r2SCAN run on AcBiTe (Pnma) finished: energy change ΔE on giving off solid Te = 1.72 eV per atom